First-principles data

SrMgZn2F8 [#65] was studied in DFT-r2SCAN, where its electron band mass equals 0.53 m0.
Within DFT-r2SCAN, Cd2Mg3S2Te3 [#160] ((0001) biaxial strain, ε = -1%) is found to have a softest optical mode frequency at q = 0 (negative if unstable) of 23.36 cm-1.
Within DFT-PBEsol, ordered Hf0.5Zr0.5Ag [#99] is found to have an elastic stiffness coefficient c13 of 105.7 GPa, an elastic stiffness coefficient c33 of 168.4 GPa, an elastic stiffness coefficient c44 of 81.90 GPa, a VRH Poisson's ratio of 0.307, an isotropic aggregate VP of 4.377 km s⁻¹ and a transverse wave speed cT in a polycrystalline solid of 2.308 km s⁻¹.
Si4GeSn3 [P2] (+2.4% uniaxial strain along [001], other dimensions held) was studied in DFT-PBEsol, where its softest optical mode frequency at q = 0 (negative if unstable) equals 51.95 cm-1.
Within rVV10, ZrSn2S3Se3 [#156] (+1% biaxial (0001) strain at constant perpendicular cell length) is found to have a softest optical mode frequency at q = 0 (negative if unstable) of 19.13 cm-1.
Mg2CdHgZn2Te6 [P2] (-1.2% biaxial strain in the (001) plane) was studied in PET-OMat-S (machine-learned potential), where its softest optical mode frequency at q = 0 (negative if unstable) equals 13.39 cm-1.
TiNiGe [#62] (ε_[010] = +2%, uniaxial) was studied in vdW-DF2, where its calculated electronic band gap equals 0.00 eV.
Within r²SCAN+D3(BJ)+SOC, Pd3CuAu2In6 [#148] is found to have a density of states within about 0.4 eV of the Fermi energy of 0.390 states/eV per atom and an energy of mixing ΔE_mix (reference states: PdAuIn2 and PdCuIn2, both in space group P-3m1) of 8.109 meV/atom.
Within DFT-HSE06, AgGa2S3I [#8] is found to have a volume per atom of 25.1 Å^3/atom.
Within DD-r²SCANH, Sc2PbSnO6 [#146] ((0001) biaxial strain, ε = +1%) is found to have a calculated electronic band gap of 4.16 eV.
Within DFT-HSE06, BaMgSe2 [#63] is found to have a formation energy of -1.83 eV per atom.
BaInPdCd [#160] was studied in DFT-PBEsol, where its softest optical mode frequency at q = 0 (negative if unstable) equals 62.97 cm-1.
Within DFT-PBEsol, delafossite YCuO2 [#166] is found to have a volume per atom of 15.1 Å^3/atom.
Within PET-OMat-S (machine-learned potential), Ti6Nb2MoNi3 [#65] is found to have a formation energy of -0.20 eV per atom.
Within PET-OMat-S (machine-learned potential), Ta2VCrCo2 [#12] is found to have a volume per atom of 13.5 Å^3/atom.
Within PET-OMAD-S (machine-learned potential), YZnCuSi2 [#119] is found to have a volume per atom of 16.0 Å^3/atom.